Calculated properties

At the r²SCAN level, a (0001)-oriented surface of β-Si3N4 (film thickness 7.3 Å) shows a conduction band minimum below the vacuum level of 3.6 eV. Experiment gives Si3N4 (amorphous) an electron affinity of 2.1 eV.
According to r²SCAN, a (001)-oriented surface of stranskiite (CuZn2As2O8) (film thickness 12.6 Å) has a maximum local spin moment of 0.682 μB.